With r2SCAN+rVV10, we obtain for the reaction Hf-N + H2 → Hf-H + H-N of one molecule with one Hf-N bond in glassy Hf2Si2O5N2 (at one 2.22 Å bond picked as typical, with the attacked Hf bonded to 3 O and 4 N, and the leaving N to 4 Hf at angles of 94°, 112° and 113° to the bond, with the molecule beside it, before it reacts) (remark: a learned potential made the glass) a Bader charge on the attacked Hf atom of 2.51 e, an AIM charge on the departing nitrogen atom of -1.71 e, a Bader charge of the molecule's attacking hydrogen of -0.01 e and a net Bader charge on the transferring H of 0.01 e.